First-principles data

Formula	Space group	Case	Functional	Remark	Result
monoclinic HfO<sub>2</sub>	#14	Li–Sn complex (Li<sub>i</sub>–Sn<sub>Hf</sub>), charge 0, spin 1/2, about C1 symmetry, nucleus: O with 2 Hf at 2.03 to 2.13 Å, 1 Sn at 2.14 Å and 1 Li at 2.22 Å, 2.14 Å from the atom with the most spin	PBEsol on HSE06 geometries	this charge is never the stable one; the sign means little, as η is near 1	quadrupole coupling eQVzz/h of ¹⁷O 1.74 MHz
ordered Hf<sub>0.5</sub>Zr<sub>0.5</sub>O<sub>2</sub>	#7	Cr replacing Hf, polar orthorhombic phase, Hf and Zr in alternate (001) planes, charge -1, spin 3/2, about C1 symmetry, nucleus: O with 1 Cr at 2.10 Å, 2 Zr at 2.13 to 2.30 Å and 1 Hf at 2.24 Å, 2.1 Å from the atom with the most spin	DD-PBE0 on HSE06 geometries	the sign means little, as η is near 1	quadrupole coupling eQVzz/h of ¹⁷O 1.18 MHz
α-Al2O3	R-3c	Cl on O's site next to F on O's site, charge +1, spin 1/2, about C1 symmetry, nucleus: O with 4 Al at 1.77 to 2.20 Å, 2.2 Å from the atom with the most spin	r2SCAN on HSE06 geometries	this charge is never the stable one	quadrupole coupling eQVzz/h of ¹⁷O -2.32 MHz; net spin on the atom (in its Voronoi cell) 0.102 electrons